Calculated properties

NiAg2Cu4 in R3m was studied in r2SCAN+rVV10, where its density of electronic states g(E) within roughly 0.2 eV on either side of the Fermi level equals 0.438 states/eV per atom.
The neutral point defect La_Ca in CaLa2Zn in P4/mmm (relative to the pure elements, supercell of 32 atoms) was studied in GGA-PBEsol, where its defect formation enthalpy ΔH_f equals 0.08 eV.
Y2Lu2S3O4 in Amm2 was studied in SCAN (remark: doubtful: it includes the strain energy of another functional's geometry), where its formation energy from the elements equals -3.19 eV/atom.
Within PBEsol+DMFT, the point defect Ge_Al in AlTiNbO6 in Cc (1 out of 4) is found to have a maximum PM-phase persistent d-shell moment of 0.942 μB and a maximum short-time (τ = 0) d-shell moment of 1.390 μB.
In2Ga4P3As3 in P1 was studied in DFT-LDA, where its computed HOMO-LUMO energy gap ΔE_HL equals 0.102 eV.
Within HSE, a Sc3PtZn3Si2(10-10) slab in P-62m (film thickness 5.6 Å) is found to have a computed energy gap of 0.00 eV.
Within HSE, the (110) surface of NbPdZn2 in P4/mmm (8.1 Å film) is found to have an electron work function of 4.33 eV.
Within r²SCAN, NaMoCl6 in R-3 is found to have a unit-cell edge length a of 6.315 angstrom and a cell length c of 17.46 angstrom.